DFT results

- Cu$_{2}$O(100) model of Cu native oxide (5.6 bridging OH nm⁻²) compared with the methylated amorphous SiO$_{2}$ model of SiOCH (2.8 Si-CH$_{3}$ nm⁻², 1.4 OH nm⁻²), initial uptake of bis(ethylcyclopentadienyl)ruthenium after the inhibitor acetylacetone (enol) (100 Pa; a full layer wherever it stays), at 10 Pa precursor: transition-state theory on r2SCAN+rVV10 (no better than guessing on published processes) (remark: this method missed its lab check on sticking probabilities; first steps on ideal surfaces, not a film's selectivity; one patch of a glass that a learned potential made; the limits are for a further step that takes 1 s or no time; the slab may have a lower form; this approach missed its lab check on selectivity; uptake on SiOCH may be too high; uptake on oxidised Cu may be too low) lower limit of log10(uptake rate on oxidized Cu / uptake rate on SiOCH) at 150 °C -16.9, upper end of the estimated range of log10 of the oxidized Cu to SiOCH uptake rate ratio at 150 °C -7.2